According to r²SCAN+rVV10//rev-vdW-DF2, the formation of SiH<sub>2</sub>I* and I* from SiH<sub>2</sub>I<sub>2</sub>* on the Co/Si-terminated CoSi(100) slab at an initial coverage of 13.7 Si* per nm² (supercell area of 1.17 nm²) (remark: the same calculation in rev-vdW-DF2 missed its lab check on clean surfaces' barriers; the slab's lower magnetic state isn't used; it binds differently on the clean surface) has an energy of the transition state less that on the clean surface, both relative to the gas of 2.34 eV.

According to PBEsol on r²SCAN geometries, vacancy-mediated Ni diffusion in Al<sub>3</sub>Ru<sub>2</sub> (I4/mmm, #139) (substitutional on the Al site, paired with V_Al) (remark: the same calculation in r2SCAN missed its lab check; an upper bound) has an activation energy of diffusion at a fixed vacancy concentration of 0.77 eV.

At the HSE06 on r²SCAN geometries level, a Zn atom (bonded to 4 O; 3.64 Å from the defect) at an O vacancy (charge 0; the missing O was bonded to 2 Ga and 1 Zn; nearest metals Ga at 1.2 Å, Ga at 1.7 Å, Zn at 2.7 Å, Ga at 3.1 Å and Zn at 3.3 Å) in amorphous Ga-Zn mixed oxide with a molar Ga-to-Zn ratio of 1:1 (remark: such values missed their lab check; a learned potential made the glass) shows a quadrupole coupling C_Q of ⁶⁷Zn of 24.7 MHz.

At the PBEsol ΔSCF on r²SCAN+rVV10 geometries level, a surface Si atom (bonded to 4 N; 0.2 Å below the adsorbate-free surface's top heavy atom) beside reacted SF6 (split into F2S (on N) and 4 × F (on Si)) on clean β-Si<sub>3</sub>N<sub>4</sub>(0001) slab (at a coverage of 0.67/nm²) (remark: its lab check passed, but had no case like this; the surface is metastable, as it has a lower form; other products may be lower) shows a core-level Si 2p3/2 binding energy (from the vacuum level of the adsorbate-free surface, calibrated to one measured line) of 106.94 eV and a core-level Si 2p3/2 binding-energy shift (relative to the substrate's own line) of 0.22 eV.

According to r²SCAN on r²SCAN+rVV10 geometries, a surface Pd atom (bonded to 9 Pd, and to O of the adsorbate; level with the adsorbate-free surface's top heavy atom) beside intact adsorbed hexafluoroacetylacetone (enol) on Pd(111) (clean surface) (at a coverage of 0.95/nm²) has a Bader charge of Pd (ground state) of 0.14 e and a Bader charge of Pd (with the core hole, counting its charge) of 0.28 e.

At the LAK ΔSCF on r²SCAN geometries level, a hydroxyl's O at interstitial H (charge +1) in a-InGaZnO (In:Ga:Zn = 4:2:3) (remark: a learned potential made the glass; some sites aren't minima in HSE06; some sites include a lasting rearrangement of the glass) shows a scatter (1σ) of the core-level O 1s binding-energy shift (over 24 sites) of 0.37 eV.

At the HSE06 level, S substituting for O in HfO<sub>4</sub>Zr (Pc, #7) (polar orthorhombic phase, Hf and Zr in alternate (001) planes, charge +3, spin 1/2, on the O site with 2 Hf and 1 Zr at a mean 2.11 Å, about C1 symmetry, nucleus: Hf with 7 O at 2.06 to 2.35 Å and 1 S at 2.97 Å, 2.97 Å from the atom with the most spin) (remark: this charge is never the stable one; the isotropic part lacks core polarization) shows an isotropic ¹⁷⁷Hf hyperfine coupling a of 8.66 MHz and an axial ¹⁷⁷Hf hyperfine coupling b (A∥ = a + 2b) of 1.20 MHz.

At the r2SCAN level, 4H-SiC (space group P6₃mc) with 0.781% of the C atoms replaced by Al (3.8×10²⁰ cm⁻³) (periodic array of neutral dopants, site beside 4 Si (quasi-cubic), at the undoped r2SCAN lattice, site symmetry 3m) (remark: not checked against measurements; another form is close in energy, and other methods may prefer it) shows a mean linear lattice strain if the cell were freed of 0.234 %, a lattice strain along c if the cell were freed of 0.298 %, a lattice strain perpendicular to c if the cell were freed of 0.202 %, a linear lattice strain per dopant density of 6.19 Å³ and a computed change in the band gap from the dopants' lattice strain alone of -0.004 eV.

According to PBE0-D4//rev-vdW-DF2, solid Os(cod)(C7H7F) (C7H7F has SMILES Cc1ccc(F)cc1) (molecular crystal, P21/c, Z = 4 per primitive cell, hypothetical packing taken from the Ru analogue, ordered model of a disordered structure) (remark: the same calculation in rev-vdW-DF2 missed its lab check on differences between like compounds) has a static sublimation energy (no vibrations) of 99.5 kJ/mol, a sublimation enthalpy at 298 K of 94.2 kJ/mol and a D4 dispersion part of the static sublimation energy of 109.0 kJ/mol.

At the PBEsol on HSE06 geometries level, Sr substituting for Al in wurtzite AlN (P6<sub>3</sub>mc, #186) (charge +1, spin 1, about Cs symmetry, nucleus: Al with 4 N at 1.85 to 1.94 Å, 1.94 Å from the atom with the most spin, mean of 2 alike) shows a quadrupole coupling eQVzz/h of ²⁷Al of 7.97 MHz and a net spin on the atom (in its Voronoi cell) of 0.002 electrons.

At the r2SCAN level, an O atom (bonded to 4 In; 3.70 Å from the defect) at an O vacancy holding two H (charge +2; as one H on metal and a hydroxyl; the missing O was bonded to 4 In; nearest metals In at 2.2 Å, In at 2.2 Å, In at 2.2 Å, In at 2.7 Å and In at 3.8 Å) in amorphous In-Ga mixed oxide with a molar In-to-Ga ratio of 3:1 (remark: not checked against measurements; a learned potential made the glass; without the cell's charged background, about 0.2 eV higher per unit of positive charge; with the core hole its sign may differ) shows an initial-state O 1s binding-energy shift (relative to its element's mean in the defect-free film) of 0.07 eV and an initial-state O 1s binding-energy shift (relative to the same atom without the defect) of 0.05 eV.

At the PBEsol on r²SCAN geometries level, vacancy-mediated Ca diffusion in Al<sub>3</sub>Nb (I4/mmm, #139) (Al-substitutional, in a pair with V_Al, rich limits at Δμ<sub>i</sub> = 0 or zero vacancy formation energy, whichever is reached first, without other compounds) (remark: the same calculation in r2SCAN missed its lab check; diffusion in real samples may be far faster) shows an activation energy of diffusion with equilibrium vacancies (Nb-rich) of 3.07 eV and an activation energy of diffusion with equilibrium vacancies (Al-rich) of 3.64 eV.

According to HSE06, La substituting for Zr adjacent to H in an interstitial position in zircon-type O<sub>4</sub>SiZr (charge +1, spin 1/2, about C1 symmetry, nucleus: Si with 4 O at 1.60 to 1.68 Å, 1.68 Å from the atom with the most spin) (remark: this charge is never the stable one; the isotropic part lacks core polarization) has a principal ²⁹Si hyperfine value (smallest in size) of 17.1 MHz, a principal ²⁹Si hyperfine value (middle in size) of 19.1 MHz and a principal ²⁹Si hyperfine value (largest in size) of 19.9 MHz.

According to r²SCAN with semicore states, a-InGaZnO (In:Ga:Zn = 1:4:1) (non-defective) (remark: such values missed their lab check; a learned potential made the glass) has a mean size of the quadrupole coupling C_Q of ¹⁷O (mean over 8 quenched samples) of 4.57 MHz, a mean size of the quadrupole coupling C_Q of ¹⁷O (lowest of 8 quenched samples) of 4.31 MHz, a mean size of the quadrupole coupling C_Q of ¹⁷O (highest of 8 quenched samples) of 4.88 MHz, a scatter (1σ) of the mean size of the quadrupole coupling C_Q of ¹⁷O (over 8 quenched samples) of 0.18 MHz, a mean size of the quadrupole coupling C_Q of ⁶⁷Zn (mean over 8 quenched samples) of 24.0 MHz and a mean size of the quadrupole coupling C_Q of ⁶⁷Zn (lowest of 8 quenched samples) of 19.4 MHz.

At the HSE06 level, polar orthorhombic (Pca21) HfO2 with C on 3.12% of the anion sites and compensating vacancies on 3.12% of the O sites (stress-free, Hf32C2O60 cell, single domain, axis 1 the long one and 3 along the polarization as counted from fluorite) (remark: not checked against measurements) shows a piezoelectric constant d33 of -1.6 pm/V, a piezoelectric constant d31 of -3.4 pm/V, a piezoelectric constant d32 of -0.8 pm/V, a piezoelectric constant d15 of -1.3 pm/V, a piezoelectric constant d24 of 7.1 pm/V and a piezoelectric constant d33,f of a clamped film (along c) of -2.75 pm/V.

According to HSE06, C substituting for O adjacent to Hf substituting for Zr in monoclinic O<sub>2</sub>Zr (P2<sub>1</sub>/c, #14) (charge +1, spin 1/2, on the O site with 3 Zr at a mean 2.09 Å, about C1 symmetry, nucleus: Zr with 7 O at 2.04 to 2.29 Å, 3.15 Å from the atom with the most spin) has a quadrupole coupling eQVzz/h of ⁹¹Zr of -27.5 MHz, a field-gradient asymmetry η of 0.88, a net spin on the atom (in its Voronoi cell) of 0.012 electrons, a net s spin on the atom (in its PAW sphere) of 0.003 electrons, a net p spin on the atom (in its PAW sphere) of 0.001 electrons and a net d spin on the atom (in its PAW sphere) of 0.008 electrons.